Crystal; Symmetry; Case; Theory; Remark; Largest atomic spin magnetic moment [μ_B]
Br5Cs3Fe; I4/mcm; -; GGA-PBEsol; -; 3.322
AgCoF4(010) slab; Cmmm; 14.5 Å film; GGA-PBEsol; not the ground state; 2.918
Cu3Nb2O8; P-1; Zn at the Nb position (Zn_Nb), 1 in 4; r²SCAN; not the ground state; 0.664
Cl6K2Pu(110) slab; C2/m; 17.6 Å film; LDA+U; -; 4.000
NiO4Te; P2_1/c; -; GGA-PBEsol; -; 1.441
NaSe2Tb(11-20) slab; R-3m; 8.2 Å film; GGA-PBEsol; -; 5.874
H6K2Mn(110) slab; Fm-3m; 8.6 Å film; GGA-PBEsol; -; 2.483
Ba2CuO6Te; I4/mmm; -; TM; -; 0.644